anatase TiO2(101) covered with 10.3 F per nm², reaction Ti* + 4 F* + SiH4(g) → Ti vacancy + TiHF3(g) + SiH3F(g) at a top Ti atom (originally bonded to 4 O and 2 F), periodic surface cell, 1.16 nm² in area | HSE06-D3(BJ)//r2SCAN+rVV10 (remark: r2SCAN+rVV10 missed its lab check on which materials etch) | total reaction energy per atom removed 4.44 eV
amorphous Ga-Zn mixed oxide with a molar Ga-to-Zn ratio of 5:1, O atom (neighbours Ga at 1.79 Å (which has 4 O), Zn at 1.94 Å (5 O), Ga at 1.97 Å (6 O)), non-defective cell, melt-quench realization 3 | HSE06 ΔSCF on r2SCAN geometries (remark: not checked against measurements; a learned potential made the glass) | ΔBE(O 1s) relative to the O mean in the defect-free film -0.32 eV
hydroxylated monoclinic HfO2(-111), with 2.3 terminal OH, 2.3 bridging OH and 2.3 H2O per nm², surface Hf atom (bonded to 6 O, and to Cl of the adsorbate; 2.4 Å below the adsorbate-free surface's top heavy atom) beside reacted HCl (split into Cl (on Hf) and H (on O)), coverage 0.76 per nm² | PBEsol ΔSCF on r2SCAN+rVV10 geometries (remark: its lab check passed, but had no case like this; other products may be lower; less sure for a transition metal in a compound) | Hf 4f7/2 core-level shift with respect to the substrate line 0.22 eV
Pt on W's site in amorphous W50Si20N30, mean over sites | r2SCAN (remark: not checked against measurements; a learned potential made the glass; only 2 sites gave a value; sites were chosen for an easy hop of the host's atom) | binding energy with an adjacent tungsten vacancy, positive when binding is favorable 0.21 eV | vacancy-hop activation energy relative to W self-diffusion (migration barrier difference minus binding energy) -1.17 eV
monoclinic gallium oxide, defect pair of a Zr substitutional on Ga and a C substitutional on O, lowest formation energy configuration for each q | r2SCAN (remark: the pair may not be bound; not checked against measurements) | algebraically smallest eigenvalue of P_ij, the elastic dipole tensor, in the +1 charge state with E_F at the valence-band edge (positive if the crystal expands) -0.8 eV | intermediate principal double-force moment of the defect (elastic dipole, positive = expansive), charge +1, Fermi level at the top of the valence band 17.9 eV | largest principal value of the elastic dipole tensor in charge state +1 with the Fermi level at the VBM (positive for lattice expansion) 18.5 eV
bare hexagonal La2O3(0001), Cl atom (bonded to 2 La of the surface) of reacted SiHCl3 (split into Cl2HSi (on La and O) and Cl (on La)), coverage 0.83 per nm² | r2SCAN on r2SCAN+rVV10 geometries (remark: other products may be lower; a little less sure, as it converged slowly) | net Bader charge of the core-ionized chlorine atom, core-hole charge included 0.00 e | screening electrons gained by the adsorbate with the core hole (Bader count, which overstates charge transfer) 0.18
As vacancy with added NH near the interface of Al2O3 on As-terminated In0.5Ga0.5As(001), 1.1 Å deep in In0.5Ga0.5As, interface 1, top As-terminated In0.5Ga0.5As(001)/Al2O3 interface | HSE06 (remark: one site in one model) | total spin moment in charge state +1 0.00 Bohr magnetons
α-cristobalite SiO2(101) slab bearing 4.9 single silanols (≡Si-OH) per square nanometer of surface, band of the rock of CH3 bonded to Si (the 3rd highest in wavenumber of 3 such; one mode per cell) at the reacting site before the step O-SiMe3* + GaMe3 → O-GaMe2* + SiMe4 (earlier: SiMe3(NMe2) binds at O-H and loses NMe2 as HNMe2), computational cell 1.6 nm² in area | rev-vdW-DF2 (remark: such values missed their lab check in r2SCAN+rVV10; less sure, as it couples to atoms that were held) | harmonic frequency 659 cm⁻¹